r²SCAN run on Ru-Cu compound RuCu [P-6m2] finished: e-ph resistivity at 300 K (I ∥ c) = 20.81 μΩ cm, EPC constant λ = 0.730
PBEsol run on hexagonal TaB2, at 8 GPa (remark: doubtful) finished: e-ph resistivity at 300 K (I ∥ c) = 8.086 μΩ cm, EPC constant λ = 0.796 [expt.: TaB2 (P6/mmm) at ambient pressure: resistivity = 14 μΩ cm (298 K, probably sintered sample)]
r²SCAN run on HfNbN2 (hafnium niobium nitride) [P-6m2], at the lattice parameters of HfWN2 finished: e-ph resistivity at 300 K (I ∥ c) = 66.20 μΩ cm, EPC constant λ = 0.523